{"formula": "OH-terminated SiO₂(101) (α-cristobalite, single silanols, 4.9 OH nm⁻²)", "case": "etch step (*O)SiF3 + H2O(g) + H2O(g) → *OH + H2O(g) + SiF3(OH)(g) (H2O breaking the last Si-O back bond, with a second H2O as the proton's relay; once the site has reacted with 2 HF), 1.63 nm² supercell", "xc": "HSE06-D3(BJ)//r2SCAN+rVV10 with a CCSD(T) cluster correction", "remark": "not checked against measurements", "co-adsorption energy of both molecules before reaction (negative if bound) [eV]": -1.31, "reaction energy (from the separated reactants to the separated products) [eV]": 0.25, "reaction energy (from the separated reactants to the adsorbed products, before desorption) [eV]": -0.85, "desorption energy of both gaseous products [eV]": 1.10}
{"formula": "(0001) face of beta-Si₃N₄ carrying 6.0 NH₂ and 6.0 NH groups per square nanometer", "case": "etch step (*N)SnF3 + HF(g) + H2O(g) → *NH + H2O(g) + SnF4(g) (HF breaking the last Sn-N back bond, with H2O as the proton's relay; once the site has reacted with 2 HF; Sn in place of the reacting Si atom; the site also has a dative bond to *NH; the site also has a dative bond to *NH2), 1.50 nm² supercell", "xc": "rev-vdW-DF2//r2SCAN+rVV10", "remark": "not checked against measurements; a proton is already shared or passed in the adsorbed state", "co-adsorption energy of both molecules before reaction (negative if bound) [eV]": -1.46}